Q: What does DFT (PBEsol) give for V substituting for Ti (site 1 of 3) in TaTi5C4Si2 (space group P-3m1) (1 in 20)?
A: The electronic density of states near the Fermi level (within about 0.4 eV) is 0.327 states/eV per atom.